Q: What does GGA-PBEsol give for CHfNTi (space group R3m, no. 160)?
A: The density of states within about 0.2 eV of the Fermi level is 0.296 states/eV per atom and the mean Fermi velocity is 6.715 10⁵ m/s.

Q: What does RPBE give for Zn substituting for Cd in CdSnAs2 (space group R-3m) (1 in 7) (remark: doubtful: it includes the strain energy of another functional's geometry)?
A: The substitution energy is 0.12 eV.

Task: estimate the HSE06@PBE result for a (100)-oriented surface of rutile germanium oxide (space group P4_2/mnm, no. 136) (d_slab = 8.9 Å).
Answer: electron affinity 6.00 eV

Task: estimate the rVV10 result for Sb(Si) (site 3 of 6) in ordered Si0.5Ge0.5 (space group P3m1, no. 156) (1 in every 18 substituted) (remark: doubtful: it includes the strain energy of another functional's geometry).
Answer: substitution energy 1.14 eV